Simulation summary

crystal & case & theory & remark & mean bond distance between the chlorine atom and its first neighbours [angstrom] & minimum nearest-neighbour distance of Cl [angstrom] & maximum Cl–ligand bond length [angstrom] & off-centre displacement of chlorine [angstrom] & mean undoped-host bond length at the substitution site [angstrom] \\
\hline
Cl-doped rutile GeO2 (P42/mnm) with 1.04% of the O sites substituted (7.5×10²⁰ cm⁻³) & periodic array of neutral dopants, at the undoped r2SCAN lattice, site symmetry mm2 & DFT (r2SCAN) & not checked against measurements & 2.184 & 2.176 & 2.188 & 0.09 & 1.888 \\